DFT results

[DFT (PBEsol)] N2SrZn2 in P2/m, No. 10, +0.8% uniaxial strain along [100]: electronic DOS in a window of about ±0.2 eV centered on the Fermi energy = 0.210 states/eV per atom, strain energy = 0.234 meV atom⁻¹, uniaxial normal stress (compression negative) = 0.757 GPa
[DFT (PBE)] C3GeSi3Sn in P3m1, No. 156, -1.6% uniaxial strain along [11-20]: strain averaged over the two transverse directions = 0.365 %
[EAM (force field)] CoFe6Ni in P4/mmm, No. 123: K_0 = 169 GPa
[MACE-MPA-0 (machine-learned potential)] ordered NiGe0.25Si0.75 in Pm, No. 6, -1.6% biaxial strain in the (001) plane: strain energy = 4.895 meV atom⁻¹, mean in-plane stress (negative in compression) = -4.024 GPa
[r2SCAN meta-GGA] Cd2HgS3 in I-4m2, +1% biaxial strain in the (001) plane: calculated band gap = 0.84 eV
[PBE+D3(BJ)] WZrS2Te2 in Pm: d_min(Zr–first shell) = 2.477 Å, distance from Zr to its farthest first-shell neighbor = 2.527 Å
[DFT (PBE)] cubic perovskite sodium tantalate: calculated band gap = 2.35 eV; vs observed: NaTaO3 (perovskite): band gap = 4.0 eV (approximate value)
[DFT (PBEsol)] BaSrTi2O6 in Fm-3m, -1.5% biaxial strain in the (111) plane: strain energy = 7.193 meV atom⁻¹, mean in-plane stress (negative in compression) = -6.072 GPa